Computed values

tetragonal In₂PSb(110) surface in I-42d / r²SCAN+rVV10 / E_surf: 0.66 J/m^2
orthorhombic Ge₄Mn₄Sc₃(011) surface in Immm / r2SCAN / E_surf: 1.30 J/m^2
cubic Ni₂O₄Ti(210) surface in Fd-3m / r²SCAN+U / E_surf: 1.73 J/m^2
cubic CuMg₃O₄(100) surface in Pm-3m / r2SCAN / E_surf: 0.99 J/m^2
orthorhombic InPd₄Si(001) surface in Pmc2₁ / r2SCAN / E_surf: 1.36 J/m^2
cubic antiperovskite Ca₃NSb(100) surface / r2SCAN (remark: may be polar) / E_surf: 1.04 J/m^2
tetragonal Cu₄Se₄Zr(101) surface in I-42m / r2SCAN / E_surf: 0.51 J/m^2
hexagonal Al₃NZr₅(21-30) surface in P6₃/mcm / LDA / E_surf: 2.02 J/m^2
MnPd7 in Fm-3m, (100) surface / r2SCAN / E_surf: 1.76 J/m^2
Ga2GeSe in I-42d, (110) surface / r²SCAN+rVV10 / E_surf: 0.76 J/m^2
half-Heusler LiSbZn(211) surface / r2SCAN / E_surf: 0.55 J/m^2
orthorhombic Ba₂CdS₃(210) surface in Pnma / r²SCAN+rVV10 / E_surf: 0.62 J/m^2
SiN2 in Pa-3, (100) surface / r²SCAN+rVV10 / E_surf: 2.83 J/m^2
colquiriite-type CaCoF₆Li(10-12) surface, spin polarisation off / r2SCAN / E_surf: 0.79 J/m^2
orthorhombic AuKO₂(011) surface in Pmmm / r2SCAN / E_surf: 0.31 J/m^2
palmierite-type O₈Sr₃V₂(01-15) surface / r²SCAN+rVV10 / E_surf: 0.90 J/m^2
Cu9S5 in R-3m, (10-11) surface / PBEsol (remark: perhaps lowered by a distortion) / E_surf: 0.28 J/m^2
monoclinic AgInSeTe(22-3) surface in Cc / r²SCAN+rVV10 / E_surf: 0.46 J/m^2
Co2CrAl in Fm-3m, (210) surface / r2SCAN / E_surf: 2.68 J/m^2
cubic OsTa₂W(110) surface in Fm-3m / r2SCAN / E_surf: 3.28 J/m^2
monoclinic AgI₄In(021) surface in P2/c / r²SCAN+rVV10 / E_surf: 0.23 J/m^2
tetragonal Fe₉LaSi₄(110) surface in I4/mcm / r2SCAN / E_surf: 1.90 J/m^2
tetragonal GeHfV(110) surface in I4/mmm / PBEsol / E_surf: 2.24 J/m^2
monoclinic Ag₂HgSeSiTe₃(110) surface in Cm / r²SCAN+rVV10 / E_surf: 0.36 J/m^2
tetragonal Fe₅Mn(210) surface in P4/mmm / r2SCAN / E_surf: 2.35 J/m^2
rhombohedral AsO₃Sc(10-11) surface in R3m / r2SCAN (remark: may be polar) / E_surf: 1.73 J/m^2
monoclinic AgAsO₂(101) surface in P2₁ / r2SCAN / E_surf: 0.23 J/m^2
HfCoSi in Pnma, (112) surface / r2SCAN / E_surf: 2.33 J/m^2
hexagonal Ti₂Zr(21-30) surface in P6/mmm / r2SCAN / E_surf: 2.05 J/m^2
tetragonal CuP₂Sm(105) surface in I4/mmm / r2SCAN / E_surf: 1.00 J/m^2
tetragonal Al₅Ti₂Zr(114) surface in I4/mmm / r2SCAN / E_surf: 1.74 J/m^2
HfWSi in Pnma, (102) surface / r2SCAN / E_surf: 2.82 J/m^2